Computed values

Within ωB97M-V without VV10//ωB97X-D3(BJ), gaseous WF4Cl (name: chlorotetrafluorotungsten) (remark: not checked against measurements) is found to have a mean static electronic polarizability of 8.29 Å³.
gaseous GaCl2(OSiMe3) (name: dichloro(trimethylsiloxo)gallium) was studied in ωB97M-V without VV10//ωB97X-D3(BJ) (remark: not checked against measurements), where its mean static electronic polarizability equals 17.5 Å³.
gaseous Zr(SiCl3)Cl3 (name: trichloro(trichlorosilyl)zirconium) was studied in ωB97M-V without VV10//ωB97X-D3(BJ) (remark: not checked against measurements), where its mean static electronic polarizability equals 22.8 Å³.
gaseous GeCl2(OH2) (name: aquadichlorogermanium) was studied in ωB97M-V without VV10//ωB97X-D3(BJ) (remark: not checked against measurements), where its mean static electronic polarizability equals 10.5 Å³.
Within ωB97M-V without VV10//ωB97X-D3(BJ), gaseous SnF3Cl (name: chlorotrifluorotin) (remark: not checked against measurements) is found to have a mean static electronic polarizability of 7.07 Å³.
gaseous NiMe (name: methylnickel) was studied in ωB97M-V without VV10//ωB97X-D3(BJ) (remark: not checked against measurements), where its mean static electronic polarizability equals 7.68 Å³.
Within ωB97M-V without VV10//ωB97X-D3(BJ), gaseous Fe(C2Me2)(CO)3 (name: (2-butyne)tricarbonyliron) (remark: not checked against measurements) is found to have a mean static electronic polarizability of 18.3 Å³.
gaseous BEtCl (name: chloro(ethyl)boron) was studied in ωB97M-V without VV10//ωB97X-D3(BJ) (remark: not checked against measurements), where its mean static electronic polarizability equals 8.52 Å³.
gaseous InCl(NH2)2 (name: diamidochloroindium) was studied in ωB97M-V without VV10//ωB97X-D3(BJ) (remark: not checked against measurements), where its mean static electronic polarizability equals 10.1 Å³.
gaseous BF(NH3) (name: amminefluoroboron) was studied in ωB97M-V without VV10//ωB97X-D3(BJ) (remark: not checked against measurements), where its mean static electronic polarizability equals 5.41 Å³.
gaseous Ir(EtCp)2 (name: bis(ethylcyclopentadienyl)iridium) was studied in ωB97M-V without VV10//ωB97X-D3(BJ) (remark: not checked against measurements), where its mean static electronic polarizability equals 28.3 Å³.
Within ωB97M-V without VV10//ωB97X-D3(BJ), gaseous AsO2Br (name: bromodioxoarsenic) (remark: not checked against measurements) is found to have a mean static electronic polarizability of 8.39 Å³.